Computed values

ZnLaPt2 [P4/mmm]
functional: DFT-LDA
computed electronic band gap: 0.00 eV

Bi2LiKO6 [R32]
functional: GGA-PBEsol
computed electronic band gap: 0.24 eV

Cd2SnGeO6 [R3]
functional: WC
computed electronic band gap: 0.59 eV

ZnCdSc4O8 [F-43m], on the lattice of ZnCdIn4O8
functional: HSE06 hybrid DFT
computed electronic band gap: 4.42 eV

BiSbTe3, sheet, +1.6% biaxial strain in its plane
functional: HSE06@PBE
computed electronic band gap: 1.09 eV

vacancy-ordered double perovskite cesium hexachloropalladate(IV) [Fm-3m]
functional: HSE06@PBE
computed electronic band gap: 2.70 eV

lithium thiogallate [P-3m1], -3% biaxial strain in the (0001) plane
functional: GGA-PBEsol
computed electronic band gap: 1.15 eV
measured: unstrained LiGaS2 (Pna21): band gap 4.15 eV

Pd4CaBaSb4 [I4/mmm]
functional: DFT-LDA
computed electronic band gap: 0.00 eV

AlCoAg2 [P3m1]
functional: revTPSS
computed electronic band gap: 0.00 eV

Li6NCl3 [I4/m]
functional: HSE06@PBE
computed electronic band gap: 3.62 eV

tantalum nitride [P63/mmc], -1.5% biaxial strain in the (11-20) plane
functional: GGA-PBE
computed electronic band gap: 0.00 eV
measured: unstrained TaN (ε, hexagonal B35): band gap 0 eV (a metal, no gap)

CuAl2-type chromium diantimonide, no spin
functional: AM05
computed electronic band gap: 0.00 eV
measured: CrSb2 (marcasite/loellingite type, Pnnm): band gap 0.14 eV (200 to 260 K, thermal gap, from slope Eg/2kT, resistivity vs temperature)

Al3YIn2N6 [Cm]
functional: DFT-LDA
computed electronic band gap: 1.63 eV

Hf3ZrS5Se3 [Cm]
functional: rev-vdW-DF2
computed electronic band gap: 0.58 eV

Al2Y2GeSi [Amm2], at 16 GPa
functional: optB88-vdW
computed electronic band gap: 0.00 eV

NbVO4 [P21], spins ferromagnetic
functional: DFT-LDA
computed electronic band gap: 0.00 eV

GeSi3O8 [P321], P321 order with 12% unlike pairs
functional: HSE06 hybrid DFT
computed electronic band gap: 5.83 eV

GaInNiLa [Cmmm]
functional: revPBE
computed electronic band gap: 0.00 eV

Sc2GaAlN4 [P3m1]
functional: GW (G₀W₀@PBEsol)
computed electronic band gap: 3.85 eV

WNbTe4 [P-6m2], -3% biaxial strain in the (0001) plane
functional: r2SCAN meta-GGA
computed electronic band gap: 0.00 eV

neodymium monoselenide [Fm-3m], on the lattice of NdTe
functional: AM05+SOC
computed electronic band gap: 0.00 eV
measured: unstrained NdSe (NaCl type, Fm-3m): band gap 0 eV (metallic, no gap)

ZrNiSi2 [Pmn21], +0.5% biaxial strain in the (001) plane
functional: DFT-LDA
computed electronic band gap: 0.00 eV

InGaAl2O6 [R3], +1.6% uniaxial strain along [0001]
functional: HSE06@PBE
computed electronic band gap: 4.52 eV

SnNiAg2 [F-43m], -1% uniaxial strain along [001]
functional: GGA-PBEsol
computed electronic band gap: 0.00 eV

Ge2SeTe, sheet, +1% uniaxial strain in its plane, at right angles to a shortest lattice vector
functional: PBE0@PBE
computed electronic band gap: 1.63 eV

cubic perovskite potassium niobate, +3% biaxial strain in the (001) plane, other dimensions held
functional: GGA-PBEsol
computed electronic band gap: 1.36 eV

CaGa2ZrO6 [R32]
functional: PBE0@PBE
computed electronic band gap: 6.10 eV

CaRh2 [Fd-3m]
functional: GGA-PBEsol
computed electronic band gap: 0.00 eV
measured: band gap 0 eV (C15, a metal, no gap)

ZnBe3O4 [Amm2]
functional: HSE06 hybrid DFT
computed electronic band gap: 5.53 eV

HfSi3O8 [Fmm2], at 3 GPa
functional: HSE06@PBE
computed electronic band gap: 6.55 eV

PAsO4 [Pnma], -2.4% biaxial strain in the (001) plane, other dimensions held
functional: rev-vdW-DF2
computed electronic band gap: 4.58 eV

β-Cu2BaS2, +2% uniaxial strain along [100]
functional: HSE06 hybrid DFT
computed electronic band gap: 1.24 eV
measured: unstrained Cu2BaS2 (α, Pnma): band gap 2.3 eV